Computed values

CoO₈Sr₄Ti (Cmmm), substitutional As on the O site (AsO) (next to 1 Co), 1 out of 16; DFT-HSE06; lattice parameter along the a axis: 5.568 Å; b-axis lattice constant: 12.79 Å; unit-cell edge length c: 5.566 Å; ⟨dNN⟩ at the dopant site: 1.804 Å; lattice volume change on a per-atom basis: 9.537 %
NbPt6Ni2, (100) film, about 11 Å thick (on the ordered crystal's own axes), with Pd for the outermost Pt; DFT-r2SCAN; N(E) within ~0.2 eV of EF: 0.902 states/eV per atom
BaGa₅Rh₂ (C2/m); DFT-r2SCAN; lattice parameter along the a axis: 11.42 Å; b-axis lattice constant: 7.119 Å; unit-cell edge length c: 4.206 Å; volumetric mass density: 7.226 g/cc; nearest-neighbor distance averaged over all atoms: 2.567 Å; Rh–neighbour distance averaged over the 7 closest atoms: 2.519 Å
AuCo₄Sc (F-43m), substitutional Zn on the Au site (ZnAu), 1 out of 4; vdW-DF2; N(E) within ~0.4 eV of EF: 1.280 states/eV per atom; electron spin polarization in an energy window around EF: -70.71 %; net μ_spin per cell: 21.14 Bohr magnetons; maximum spin magnetic moment on a single atom: 1.463 Bohr magnetons